| formula | symmetry | case | method | remark | 300 K thermal resistivity rise due to defects [m K/kW] |
|---|---|---|---|---|---|
| beta-Si3N4 | P63/m | Au on Si's site, charge -3, Au relaxed off the site, no free-carrier scattering, 1e20 defects/cm³, averaged over directions | PBEsol (partly with r2SCAN force constants) + T-matrix and Boltzmann transport | the same calculation in r2SCAN missed its lab check on dopants that give free carriers; the defect's scattering is probably a little low; this method makes the pure crystal's conductivity far too high | 23 |